tetragonal Sc4TiIr5 (P4/mmm), substitutional Nb impurity at the Ti site (NbTi), 1-in-4 replacement | r2SCAN | density of states within about 0.4 eV of the Fermi energy: 0.448 states/eV per atom
rhombohedral BaCu4P2 (R-3m) | r2SCAN | density of states within about 0.2 eV of the Fermi energy: 0.239 states/eV per atom
Nb5Ir4Pd (P4/mmm), (110) surface, 8.0 Å film | HSE06 (remark: doubtful: it includes the strain energy of another functional's geometry) | surface energy γ: 2.8 J/m^2
orthorhombic TaW3Mo4 (Pmmm), neutral Mo vacancy (VMo) (next to 8 W), 32-atom supercell, elemental reference states | PET-OMAD-S (machine-learned potential) | E_form: 3.4 eV
Ru2Al3 (I4/mmm) | HSE06 | density of states within about 0.4 eV of the Fermi energy: 0.199 states/eV per atom
tetragonal strontium nickel tungstate, substitutional Zn impurity at the Ni site (ZnNi), 1-in-4 replacement | r2SCAN | cell parameter a: 5.563 Å | lattice parameter c: 7.981 Å | average distance from the dopant site to its 6 nearest neighbors: 2.072 Å | relative change in volume per atom: 0.603 %
kaolinite H4Al2Si2O9 | TASK | calculated smallest valence-to-conduction band gap at the same k-point: 7.928 eV
trigonal Ga5AlAs3Sb3 (P3m1), neutral Al antisite on the Sb site (AlSb) (next to 1 Al and 3 Ga), 48-atom supercell, elemental reference states | LDA (remark: doubtful: it includes the strain energy of another functional's geometry) | E_form: 1.3 eV